| crystal | space group | method | remark | result | observed |
|---|---|---|---|---|---|
| Fe2IrO6 | P4_2/mnm, No. 136 | r2SCAN+U | - | largest spin magnetic moment in an atom-centered sphere 3.84 Bohr magnetons; average spin splitting in the highest 1 eV of occupied states 0.085 eV; average spin splitting within 1 eV above the conduction band minimum 0.074 eV; maximum current spin polarization 13 %; energy difference E_non-AM − EAM between the most stable non-altermagnetic and altermagnetic orders 4.3 meV per magnetic atom | - |
| BaErMn2O5 | P4/nmm, No. 129 | r2SCAN+U | 4f moments left out | relative change in magnetic moment per unit volumetric strain, (dM/M)/(dV/V) 0.08; bulk modulus of elasticity 124 GPa | - |
| Ge2IrRhSr | I-4m2, No. 119 | r²SCAN | - | rigidity modulus 66.4 GPa; modulus of elasticity in tension 162 GPa; Poisson's ratio (μ) 0.22; ρ_calc 9.20 g/cm³; bulk modulus of elasticity 90.4 GPa; universal anisotropic index 0.56 | - |
| Co2Ni2Pt | C2/m, No. 12 | r²SCAN | - | elastic modulus c11 359 GPa; elastic modulus c12 176 GPa; elastic modulus c13 140 GPa; elastic modulus c22 271 GPa; elastic modulus c23 177 GPa; elastic modulus c33 349 GPa | - |
| BaGaZn | Cmce, No. 64 | r²SCAN | - | theoretical band gap Eg 0.00 eV | - |
| alpha-As2Te3 | C2/m | GW (G0W0@r2SCAN) | - | theoretical minimum direct energy gap 0.84 eV; renormalisation factor Z at the valence-band maximum 0.75; QP weight at the CBM 0.76; theoretical band-gap energy (incl. SOC) 0.62 eV; theoretical Eg^dir (with SOC) 0.69 eV | band gap 1.0 eV (298 K) |
| Ni3P | I-4 | r²SCAN | - | L* value 78; CIELAB a* -2; b* (CIELAB color) 6; C* (CIELAB color) 6 | - |
| C30H14CuF8O4 | P-1 | r2SCAN+rVV10 | - | saturation magnetic polarisation Js 0.020 T | - |
| CuRbSeTe2Ti | P2_1/m, No. 11 | r2SCAN+rVV10 | - | 4p orbital population per Rb atom (occupied states) 6.0; centre of gravity of the occupied Rb 4p states with respect to the Fermi energy -12.04 eV; 3d orbital population per Cu atom (occupied states) 9.8; centre of gravity of the occupied Cu 3d states with respect to the Fermi energy -2.89 eV; 3d orbital population per Ti atom (occupied states) 2.7; centre of gravity of the occupied Ti 3d states with respect to the Fermi energy -2.82 eV | - |
| Na3Ca2PuO6 | C2/m | r²SCAN | - | magnetic moment 0.00 Bohr magnetons per atom | - |
| PtTc3 | P6_3/mmc, No. 194 | r²SCAN | - | interband contribution to ε2 at 3 eV 42; interband contribution to ε2 at 5 eV 10 | - |
| Nb4GaC2As | P-6m2 | r²SCAN | - | unscreened Drude ħω_p 4.23 eV; minimum unscreened plasma energy over polarizations 2.34 eV; lowest plasmon energy 21.24 eV; total solar absorptance of an opaque surface 44 %; luminous transmittance T_lum for a 10 nm thin film 21 %; width of the hyperbolic region 0.06 eV | - |
| Cl6Cs2Pu | Fm-3m, No. 225 | r2SCAN+rVV10 | - | CBM effective mass 9.00 mₑ | - |
| CGaRuSc2 | P4/mmm, No. 123 | r²SCAN | - | rigidity modulus 76.4 GPa; modulus of elasticity in tension 194 GPa; Poisson's ratio (μ) 0.27; ρ_calc 5.72 g/cm³; bulk modulus of elasticity 134 GPa; universal anisotropic index 1.1 | - |
| FeK2O7P2 | P-42_1m, No. 113 | r2SCAN+U | - | electron density-of-states effective mass 20 mₑ; 300 K effective density of conduction-band states NC 2.3e+21 cm⁻³; energy separation to the next conduction band of the same spin 0.22 eV; DOS effective mass m*_DOS (holes) 29 mₑ; effective density of states at the valence band edge at 300 K 3.9e+21 cm⁻³; energy separation to the next valence band of the same spin 1.30 eV | - |
| weberite Mn2O7Sb2 | - | r2SCAN+U | - | ρ_calc 5.89 g/cm³ | - |
| Au2Sr2Y | P4/mbm, No. 127 | r²SCAN | - | L* value 83; CIELAB a* 2; b* (CIELAB color) 0.00; C* (CIELAB color) 2 | - |
| GaHPo | Cm | r2SCAN+rVV10 | - | 6p orbital population per Po atom (occupied states) 4.1; mean energy of the filled polonium 6p states measured from the valence band edge -2.16 eV | - |
| F8RaY2 | C2/m, No. 12 | r²SCAN | - | 4d orbital population per Y atom (occupied states) 0.9; mean energy of the filled yttrium 4d states measured from the valence band edge -2.22 eV; 2p orbital population per F atom (occupied states) 5.6; mean energy of the filled fluorine 2p states measured from the valence band edge -1.39 eV | - |
| AgCuCo2F8 | Cmmm | r2SCAN+U | - | 2p orbital population per F atom (occupied states) 5.7; centre of gravity of the occupied F 2p states with respect to the Fermi energy -4.47 eV | - |
| Zr2TeSe | P4mm | r²SCAN | - | Zr 4d partial density of states at the Fermi level per eV per Zr atom 0.98; Te 5s partial density of states at the Fermi level per eV per Te atom 0.006; Te 5p partial density of states at the Fermi level per eV per Te atom 0.090; Se 4p partial density of states at the Fermi level per eV per Se atom 0.052 | - |
| C10H12N4O5 | P-1 | r2SCAN+rVV10 | - | average C Bader charge 0.74 e; average H Bader charge 0.36 e; average O Bader charge -1.27 e; average N Bader charge -1.36 e | - |
| NiV2 | Fmmm, No. 69 | r²SCAN | - | formation energy -0.14 eV atom⁻¹ | - |
| CsPu3F10 | C2/m | r2SCAN+U | - | saturation magnetic polarisation Js 0.77 T | - |